DFT results

crystal & case & method & remark & ¹⁷O quadrupole coupling constant (C_Q) [MHz] \\
\hline
amorphous InGaZnO4 (cooled at 270 K/ps) & O atom (bonded to 2 In and 1 Ga; 3.04 Å from the defect) at interstitial H (charge +1; as a hydroxyl; nearest metals Ga at 2.4 Å, Zn at 2.6 Å, Ga at 2.6 Å, In at 2.7 Å and In at 2.7 Å) & HSE06 on r2SCAN geometries & such values missed their lab check; a learned potential made the glass & 5.38 \\